DFT results

Calculations on NbCaNa2F8 (space group I-4m2) with r2SCAN yield an effective density of states for holes at T = 300 K of 1.7e+21 cm^-3.

With r²SCAN+rVV10, we obtain for PtS2O6F2 (space group P-3) an effective density of states for holes at T = 300 K of 4.5e+20 cm^-3, an E(VB) − E(VB−1) in the spin channel of the valence-band maximum of 0.14 eV and a separation of the valence-band edges of the two spin channels of 0.82 eV.

Calculations on IrCuRbBr6 (space group C2) with r²SCAN+rVV10 yield an effective density of states for holes at T = 300 K of 4.2e+20 cm^-3, an E(VB) − E(VB−1) in the spin channel of the valence-band maximum of 0.08 eV and a separation of the valence-band edges of the two spin channels of 0.13 eV.

Calculations on Cs4IO5 (space group I4) with r²SCAN+rVV10 yield an effective density of states for holes at T = 300 K of 6.5e+20 cm^-3, an E(VB) − E(VB−1) in the spin channel of the valence-band maximum of 0.95 eV and a separation of the valence-band edges of the two spin channels of 0.89 eV.

With r²SCAN+rVV10, we obtain for AmCl5 (space group P-1) an effective density of states for holes at T = 300 K of 8.3e+19 cm^-3, an E(VB) − E(VB−1) in the spin channel of the valence-band maximum of 0.06 eV and a separation of the valence-band edges of the two spin channels of 0.91 eV.

Calculations on MnNiAc2O6 (space group C2/m) with r²SCAN+U yield an effective density of states for holes at T = 300 K of 1.7e+20 cm^-3, an E(VB) − E(VB−1) in the spin channel of the valence-band maximum of 0.00 eV and a separation of the valence-band edges of the two spin channels of 0.60 eV.

With r²SCAN+U, we obtain for Mn2O5P (space group Pnma) an effective density of states for holes at T = 300 K of 1.2e+20 cm^-3, an E(VB) − E(VB−1) in the spin channel of the valence-band maximum of 0.00 eV and a separation of the valence-band edges of the two spin channels of 1.67 eV.

With r²SCAN+U+rVV10, we obtain for FeClF6 (space group P21) an effective density of states for holes at T = 300 K of 1e+21 cm^-3 and an E(VB) − E(VB−1) in the spin channel of the valence-band maximum of 0.07 eV.